Zn2SnO4 (P4122), interstitial Ag, with the pure elements as reservoirs by HSE06 hybrid DFT (remark: a lower state may be missing; the guest may have taken a host atom's site; not checked against measurements) -> formation energy in the +3 charge state with the Fermi level at the valence band maximum -0.51 eV
ZnInGaO4 (indium gallium zinc oxide) (#160), La-on-Ga substitution (La_Ga), chemical potentials referenced to the elemental phases by HSE06 hybrid DFT (remark: a hybrid suits this metal reservoir poorly; not checked against measurements) -> formation energy in the +2 charge state with the Fermi level at the valence band maximum -2.26 eV
3R-molybdenum disulphide (#160), Br-on-S substitution (Br_S), at the 3a Wyckoff position, CN = 3 (Mo), d_avg = 2.40 Å, growth conditions most favourable for incorporation, Δμ(Br) = -1.3 eV, Δμ(S) = -1.49 eV, zero = pure element by r²SCAN+rVV10 with HSE06 band edges (remark: not checked against measurements) -> formation energy in the +1 charge state with the Fermi level at the valence band maximum 0.61 eV, formation energy in the 0 charge state with the Fermi level at the valence band maximum 1.59 eV, formation energy in the -1 charge state with the Fermi level at the valence band maximum 2.96 eV, formation energy with the Fermi level at midgap 1.33 eV
rhombohedral antimony(III) telluride, Mn interstitial defect (Mn_i), at the chemical-potential limit giving the lowest formation energy, Δμ(Mn) = -1.04 eV (elemental reference) by r²SCAN+rVV10 with HSE06 band edges (remark: an unsure finite-size correction; a lower state may be missing; not checked against measurements) -> formation energy in the +2 charge state with the Fermi level at the valence band maximum 0.68 eV, formation energy with the Fermi level at midgap 1.11 eV
BiSbTe3 (P2/m), P on Te's site, an ordered alloy, on the 2n site with 1 Sb + 2 Bi neighbours at a mean 3.04 Å, in the growth that favours it most, with chemical potentials relative to the elements of 0 eV for P and -0.22 eV for Te by r²SCAN+rVV10 with HSE06 band edges + a hydrogenic model with r²SCAN's band mass (remark: an unsure finite-size correction; not checked against measurements) -> formation energy in the 0 charge state with the Fermi level at the valence band maximum 0.98 eV
Dy2O3 (Ia-3), Cr on Dy's site, on the 8a site with 6 O neighbours at a mean 2.28 Å, in the growth that favours it most, with chemical potentials relative to the elements of -4.84 eV for Cr and -7.83 eV for Dy by r²SCAN with HSE06 band edges (remark: the guest's 4f shell is frozen; not checked against measurements) -> formation energy in the +3 charge state with the Fermi level at the valence band maximum -1.99 eV, formation energy in the +2 charge state with the Fermi level at the valence band maximum -1.38 eV, formation energy in the +1 charge state with the Fermi level at the valence band maximum -0.32 eV, formation energy in the 0 charge state with the Fermi level at the valence band maximum 1.48 eV, formation energy in the -1 charge state with the Fermi level at the valence band maximum 6.09 eV, formation energy in the -2 charge state with the Fermi level at the valence band maximum 11.71 eV
cubic scandia (#206), Pt-on-Sc substitution (Pt_Sc), 24d Wyckoff site, 6-fold oxygen coordination, average distance 2.12 Å, chemical potentials equal to those of the pure elements by HSE06 hybrid DFT (remark: a hybrid suits this metal reservoir poorly; not checked against measurements) -> formation energy in the -1 charge state with the Fermi level at the valence band maximum 12.34 eV, formation energy in the -3 charge state with the Fermi level at the valence band maximum 20.85 eV
zinc-blende cadmium telluride (#216), Si interstitial defect (Si_i), at the chemical-potential limit giving the lowest formation energy, Δμ(Si) = 0 eV (elemental reference) by r²SCAN+rVV10 with HSE06 band edges (remark: a lower state may be missing; the guest may have taken a host atom's site; an unsure finite-size correction; not checked against measurements) -> formation energy in the +4 charge state with the Fermi level at the valence band maximum 1.16 eV
ordered Ga0.5Al0.5Sb (#115), Ir-on-Ga substitution (Ir_Ga), ordered phase of the alloy, optimal growth conditions for incorporation, chemical potentials of -1.59 eV (Ir) and -0.41 eV (Ga) relative to their elemental references by r²SCAN+rVV10 with HSE06 band edges (remark: a lower state may be missing; not checked against measurements) -> formation energy in the +1 charge state with the Fermi level at the valence band maximum 3.02 eV, formation energy in the 0 charge state with the Fermi level at the valence band maximum 3.46 eV, formation energy with the Fermi level at midgap 3.46 eV
Cu2O (copper(I) oxide) (#224), Sc-on-Cu substitution (Sc_Cu), under the most favourable growth conditions for the dopant, Δμ_Sc = -7.3 eV and Δμ_Cu = 0 eV relative to the elemental phases by r²SCAN with HSE06 band edges (remark: not checked against measurements) -> formation energy in the +2 charge state with the Fermi level at the valence band maximum 2.09 eV, formation energy in the +1 charge state with the Fermi level at the valence band maximum 3.60 eV, formation energy in the 0 charge state with the Fermi level at the valence band maximum 5.42 eV, formation energy with the Fermi level at midgap 4.12 eV
Al7BN8 (#8), C interstitial defect (C_i), chemically ordered alloy, growth conditions giving the lowest formation energy, Δμ(C) = 0 eV with respect to elemental C by r²SCAN with HSE06 band edges (remark: a lower state may be missing; not checked against measurements) -> formation energy in the +1 charge state with the Fermi level at the valence band maximum 1.44 eV
ordered In0.5Al0.5P (#115), Be-on-In substitution (Be_In), under the most favourable growth conditions for the dopant, Δμ_Be = -0.23 eV and Δμ_In = -0.27 eV relative to the elemental phases by r²SCAN with HSE06 band edges + a hydrogenic model with r²SCAN's band mass (remark: not checked against measurements) -> formation energy in the 0 charge state with the Fermi level at the valence band maximum 1.32 eV